Calculated properties

Compound & Symmetry & Case & Theory & Result & measured \\
\hline
NbS$_{2}$Br$_{2}$ & C2/m & - & r2SCAN+rVV10 & density 4.32 g/cm³; energy above competing phases -49 meV/atom; cohesive energy 4.16 eV/atom & - \\
Au$_{3}$SmLi$_{2}$ & P4/mmm & - & DFT-r2SCAN & density 11.26 g/cm³; energy above competing phases 56 meV/atom; states at Fermi level 0.40 per eV per atom & - \\
Fe$_{4}$O$_{5}$ & Cmcm & - & DFT-r2SCAN & density 5.73 g/cm³; energy above competing phases 90 meV/atom; cohesive energy 5.16 eV/atom; states at Fermi level 0.23 per eV per atom & - \\
Bi$_{3}$La$_{5}$ & P6$_{3}$/mcm & - & r2SCAN+rVV10 & density 8.06 g/cm³; energy above competing phases 14 meV/atom; cohesive energy 4.61 eV/atom; states at Fermi level 0.72 per eV per atom & - \\
VLi$_{2}$O$_{3}$ & Cmcm & - & r2SCAN+U & density 3.12 g/cm³; energy above competing phases 35 meV/atom & - \\
LiBS2 & I-42d & - & DFT-r2SCAN & density 2.30 g/cm³; energy above competing phases 4 meV/atom; cohesive energy 4.32 eV/atom & - \\
Cs6Mn3Cl14 & P3 & - & r2SCAN+U+rVV10 & density 3.01 g/cm³; energy above competing phases 73 meV/atom & - \\
Ti24Ge8C17 & P-6m2 & no spin & DFT-r2SCAN & density 5.38 g/cm³; cohesive energy 6.46 eV/atom; states at Fermi level 0.309 per eV per atom & - \\
matlockite (PbClF) & - & - & r2SCAN+rVV10 & density 7.24 g/cm³; energy above competing phases -47 meV/atom; cohesive energy 3.86 eV/atom & density 7.05 g/cm³ (matlockite) \\
La$_{2}$Sr$_{2}$O$_{5}$ & Cmce & - & DFT-r2SCAN & density 6.17 g/cm³; energy above competing phases 60 meV/atom; cohesive energy 6.16 eV/atom & - \\
Cd$_{4}$HgTe$_{5}$ & R3m & - & r2SCAN+rVV10 & density 6.18 g/cm³; energy above competing phases 2 meV/atom; cohesive energy 2.30 eV/atom & - \\
OsTh$_{2}$Sb & P2$_{1}$/m & - & r2SCAN+rVV10 & density 11.92 g/cm³; energy above competing phases 6 meV/atom; cohesive energy 6.72 eV/atom; states at Fermi level 0.69 per eV per atom & - \\
Zr$_{5}$Se$_{8}$ & Cm & - & r2SCAN+D4 & density 5.83 g/cm³; energy above competing phases 79 meV/atom; states at Fermi level 0.45 per eV per atom & - \\
Ag13In2 & P-1 & - & DFT-r2SCAN & density 10.11 g/cm³; energy above competing phases 8 meV/atom; cohesive energy 2.83 eV/atom; states at Fermi level 0.27 per eV per atom & - \\
ZrGe$_{2}$O$_{6}$ & P$\bar{3}$1m & - & DFT-r2SCAN & density 5.85 g/cm³; energy above competing phases 32 meV/atom; cohesive energy 5.80 eV/atom & - \\
Ni$_{2}$CaP$_{2}$ & I4/mmm & - & r2SCAN+rVV10 & density 5.22 g/cm³; energy above competing phases -47 meV/atom; cohesive energy 4.77 eV/atom; states at Fermi level 0.40 per eV per atom & - \\
Zr$_{4}$Sc$_{3}$N$_{8}$ & C2/m & - & DFT-r2SCAN & density 5.45 g/cm³; energy above competing phases 91 meV/atom; cohesive energy 6.78 eV/atom; states at Fermi level 0.11 per eV per atom & - \\
Sr2F5 & Ibam & - & r2SCAN+rVV10 & density 4.66 g/cm³; energy above competing phases 17 meV/atom; cohesive energy 4.86 eV/atom; states at Fermi level 0.10 per eV per atom & - \\
ZrLa$_{4}$N$_{4}$ & P$\bar{3}$m1 & treated as non-magnetic & DFT-r2SCAN & density 6.88 g/cm³; cohesive energy 5.93 eV/atom; states at Fermi level 0.399 per eV per atom & - \\
PbPt$_{8}$ & C2/m & treated as non-magnetic & DFT-r2SCAN & density 20.02 g/cm³; cohesive energy 5.37 eV/atom; states at Fermi level 0.76 per eV per atom & - \\
B2 PdZr & Pm$\bar{3}$m & - & DFT (LDA) & density 9.30 g/cm³; energy above competing phases 79 meV/atom; states at Fermi level 1.15 per eV per atom & - \\
zinc-blende InAs & F-43m & - & r2SCAN+rVV10 & density 5.60 g/cm³; energy above competing phases -274 meV/atom; cohesive energy 3.21 eV/atom & density 5.67 g/cm³, cohesive energy 549 kJ/mol, or 2.85 eV per atom (zinc blende) \\
Ag$_{8}$MnHf$_{4}$O$_{32}$P$_{7}$ & P1 & - & DFT-r2SCAN & density 5.33 g/cm³; energy above competing phases 59 meV/atom; cohesive energy 5.39 eV/atom & - \\
ZrHf$_{3}$N$_{4}$ & P6$_{3}$/mmc & - & SCAN & density 12.19 g/cm³; states at Fermi level 0.21 per eV per atom & - \\
Fe$_{4}$BaO$_{7}$ & P6$_{3}$/m & - & DFT-r2SCAN & density 4.99 g/cm³; energy above competing phases -2 meV/atom; cohesive energy 5.36 eV/atom & - \\
HfMn$_{8}$Ca$_{8}$Si$_{7}$O$_{32}$ & Cm & - & DFT-HSE06 & density 3.75 g/cm³; energy above competing phases 30 meV/atom & - \\
BaGaN & C2/m & - & DFT-HSE06 & density 5.13 g/cm³; energy above competing phases 56 meV/atom & - \\
Al$_{16}$YBa$_{7}$O$_{32}$ & P1 & - & r2SCAN0 & density 4.09 g/cm³; energy above competing phases 48 meV/atom & - \\
ScIn3Te6 & R3 & - & r2SCAN+rVV10 & density 6.04 g/cm³; energy above competing phases 87 meV/atom; cohesive energy 3.31 eV/atom & - \\
ScOBr & Pmmn & - & optB86b-vdW & density 3.85 g/cm³; energy above competing phases -32 meV/atom & - \\
Ca6AuIn2 & P42/mnm & - & DFT-r2SCAN & density 3.95 g/cm³; energy above competing phases 17 meV/atom; cohesive energy 2.83 eV/atom; states at Fermi level 0.33 per eV per atom & - \\
Bi$_{2}$W$_{3}$O$_{16}$Te$_{2}$ & C2/c & - & r2SCAN+rVV10 & density 7.88 g/cm³; energy above competing phases -9 meV/atom; cohesive energy 5.38 eV/atom & - \\